According to PBEsol, Co2PtNiAl2 (P-4m2) has a V/N of 13.9 Å³/atom.
At the LDA level, HfZrB4 (P6/mmm) shows a density of electronic states g(E) within roughly 0.2 eV on either side of the Fermi level of 0.094 states/eV per atom.
At the r2SCAN level, VRbSe<sub>2</sub> (I-4m2) shows a V/N of 28.6 Å³/atom.
According to mBEEF, FrLuTe2 (P63/mmc) has a calculated bandgap of 1.92 eV.
According to MACE-MPA-0 (machine-learned potential), Al<sub>4</sub>NiRh<sub>3</sub> (P4/mmm) has a lowest q = 0 optical phonon frequency ν<sub>opt</sub> (minus sign if imaginary) of 88.11 cm^-1.
According to PBEsol, CdCu<sub>2</sub>SiS<sub>4</sub> (Pc) (remark: without LO-TO splitting) has a highest Γ-point phonon frequency of 507 cm^-1.
According to HSE06, TlYS2 (R3m) has a V/N of 26.4 Å³/atom.
According to PET-OMat-S (machine-learned potential), Nb4CN3 (Cmm2) has a V/N of 11.3 Å³/atom.
At the PBEsol level, YBiS3 (P21/m) shows a V/N of 23.3 Å³/atom.
According to SOGGA11, Li2CdSnTe4 (I-4) has a heat of formation of -0.60 eV atom⁻¹.
At the DD-PBE0+SOC level, ZrHfPbCaO<sub>6</sub> (Cm) shows a calculated bandgap of 4.40 eV.
According to PBEsol, cubic inverse perovskite Sr<sub>3</sub>GeO (remark: without LO-TO splitting) has a highest Γ-point phonon frequency of 277 cm^-1.
According to MS0, HfAlC2 (P4/mmm) has a V/N of 11.3 Å³/atom.
According to PBEsol, AuAgSn (P4/nmm) (remark: without LO-TO splitting) has a highest Γ-point phonon frequency of 147 cm^-1.
According to PBEsol, BiCu<sub>2</sub>LaO<sub>2</sub>Se<sub>2</sub> (P4mm) (ε<sub>biax</sub> = +0.5% in the (100) plane) has a ΔE vs. the undeformed cell of 0.399 meV/atom and an average of the two in-plane principal stresses (tension taken as positive) of 0.742 GPa.
At the r2SCAN level, Cd<sub>2</sub>Cs<sub>2</sub>SPo<sub>2</sub> (C2/m) shows a heat of formation of -0.92 eV atom⁻¹.
At the HSE06 level, 3C-SiC shows a calculated bandgap of 2.25 eV. In the lab, SiC (F-43m) shows a band gap of 2.2 eV (β (cubic, diamond-type)).
At the WC level, RuHfTe (F-43m) (remark: doubtful: the gap is so narrow that the bands may be inverted) shows an average electron effective mass of 0.14 mₑ.
At the r2SCAN level, ZnPb<sub>3</sub>Se<sub>2</sub>Te<sub>2</sub> (Amm2) shows a lowest q = 0 optical phonon frequency ν<sub>opt</sub> (minus sign if imaginary) of 28.82 cm^-1.
According to r2SCAN+SOC, Ga<sub>2</sub>La<sub>3</sub> (I4/mmm) (ε<sub>biax</sub> = -1.5% in the (001) plane) has a V/N of 28.2 Å³/atom.
At the PBEsol level, Cd4S3Te (Cm) (remark: without LO-TO splitting) shows a highest Γ-point phonon frequency of 278 cm^-1.
At the PBEsol level, W<sub>2</sub>InScO<sub>8</sub> (P-3m1) (under an applied pressure of 8 GPa) shows a calculated smallest direct gap of 2.199 eV.
At the PBEsol+D3 level, KLiCu2Br4 (I222) (-0.5% uniaxial strain along [010]) shows a V/N of 24.3 Å³/atom.
According to HSE06, Zn<sub>2</sub>AuAgZr<sub>2</sub> (P-6m2) (under an applied pressure of 5 GPa) has a calculated bandgap of 0.00 eV.
At the r2SCAN level, Zr4AgGa (I422) shows a V/N of 20.8 Å³/atom.
At the r2SCAN level, 15R-ZnS (R3m) (uniaxial [11-20] strain of +2.4%) shows a strain averaged over the two transverse directions of -0.704 %.
At the PBEsol level, ordered Zn<sub>0.75</sub>Cd<sub>0.25</sub>AlAsO (P1) (remark: doubtful) shows a mean electronic dielectric constant ε<sub>∞</sub> of 9.428 and a zero-frequency electronic refractive index (directional average) of 3.071.
At the PET-MAD-S 1.6 (machine-learned potential) level, Au3NbSe4 (P-43m) (remark: without LO-TO splitting) shows a highest Γ-point phonon frequency of 267 cm^-1.
According to r2SCAN, MoV<sub>2</sub> (I4/mmm) has a heat of formation of -0.09 eV atom⁻¹.
At the PBEsol level, RuTa<sub>3</sub>N<sub>4</sub> (P-3m1) (keeping the Mo<sub>3</sub>RuN<sub>4</sub> lattice) shows an average nearest-neighbor distance of 2.145 Å and a mean bond length between the Ta site and its 6 nearest neighbours of 2.163 Å.
According to r2SCAN, GaAl2N3 (P4/nmm) (+1.2% biaxial strain in the (110) plane) has a lattice strain perpendicular to the (110) planes of -0.982 %.
According to MN12-SX, monoclinic NaN<sub>3</sub> has a calculated bandgap of 5.41 eV.